Computed values

C2H8ONI [P-1] | r2SCAN+rVV10 | energy above hull 100 meV/atom | cohesive energy 3.75 eV/atom | density 2.36 g/cm³ | formation energy with spin-orbit coupling -0.424 eV/atom
Pd6Cu5Bi [Cmmm] | r2SCAN | states at the Fermi level per eV per atom of its element (Pd 4d) 0.22 | states at the Fermi level per eV per atom of its element (Cu 3d) 0.15 | states at the Fermi level per eV per atom of its element (Bi 6s) 0.082 | states at the Fermi level per eV per atom of its element (Bi 6p) 0.48
potassium dinitramide [P21/c] | r2SCAN shifted to the HSE06 gap | refractive index at long wavelengths 1.70 | electronic permittivity 2.88 | refractive index at 589 nm 1.74 | birefringence at long wavelengths 0.337 | birefringence at 589 nm 0.384 | Abbe number 20
Gd3(BO3)2F3 [C2/c] | r2SCAN | electrons per atom (filled shells, Gd 5d) 1.0 | band centre from the valence band top (filled shells, Gd 5d) -3.26 eV | electrons per atom (filled shells, Gd 4f) 7.1 | band centre from the valence band top (filled shells, Gd 4f) -2.33 eV | electrons per atom (filled shells, B 2p) 1.0 | band centre from the valence band top (filled shells, B 2p) -4.47 eV
Ca5Co2Sc2O12 [C2] | r2SCAN+U | energy of formation -2.77 eV per atom
BaCu2GeSeS3 [P1] | r2SCAN shifted to the HSE06 gap | refractive index at long wavelengths 2.43 | electronic permittivity 5.91 | refractive index at 589 nm 2.61 | birefringence at long wavelengths 0.121 | birefringence at 589 nm 0.172 | onset of direct absorption at 1 per μm 2.49 eV
BaLaNi2Sb2 [P-3m1] | r2SCAN+rVV10 | unscreened plasma energy of free electrons 2.93 eV | least unscreened plasma energy over polarisations 0.53 eV | lowest plasmon 11.79 eV | sunlight absorbed by an opaque piece 55 % | daylight through a 10 nm film 52 % | width of hyperbolic range 0.07 eV
palladium antimonide [P21/m] | r2SCAN | states at the Fermi level per eV per atom of its element (Pd 4d) 0.28 | states at the Fermi level per eV per atom of its element (Sb 5s) 0.083 | states at the Fermi level per eV per atom of its element (Sb 5p) 0.50
sodium dimolybdate [P-1] | r2SCAN + SOC | r2SCAN gap with the coupling 4.17 eV
K4CdPu3O12 [Im-3m] | r2SCAN+U | sizes of spin moments (with spin-orbit coupling, Pu) 1.81 μB | net spin moment (with spin-orbit coupling) 5.66 μB per formula unit
Zr2Te3 [C2/m] | r2SCAN+rVV10 | reflectance (450 nm) 35 % | reflectance (550 nm) 37 % | reflectance (633 nm) 39 % | reflectance (650 nm) 39 %
Hf2Mn5AlB2 [P4/mbm] | r2SCAN | states at Fermi level with spin-orbit coupling 0.51 per eV per atom | cohesive energy with spin-orbit coupling 4.79 eV/atom
Tl2GaCl3 [Immm] | r2SCAN+rVV10 | calculated least direct gap 2.11 eV | calculated band gap with spin-orbit coupling 1.96 eV
selenate jarosite RbFe3(SeO4)2(OH)6 | r2SCAN+U | elastic constant (C11) 138 GPa | elastic constant (C12) 41.6 GPa | elastic constant (C13) 22.0 GPa | elastic constant (C33) 53.0 GPa | elastic constant (C44) 30.8 GPa | elastic constant (C14) 1.5 GPa
C7H5ClO3 [P21/c] | r2SCAN+rVV10 | mean Bader basin volume (C) 9.1 Å³ | mean Bader basin volume (H) 4.3 Å³ | mean Bader basin volume (O) 16.6 Å³ | mean Bader basin volume (Cl) 28.7 Å³
TlGdP2S6 [P21] | r2SCAN+rVV10 | field gradient Vzz (Tl) 4.44 ×10²¹ V/m² | field gradient's asymmetry (Tl) 0.87 | field gradient Vzz (Gd) -7.20 ×10²¹ V/m² | field gradient's asymmetry (Gd) 0.91 | quadrupole coupling size (Gd) 221 MHz | highest NQR line (Gd) 125 MHz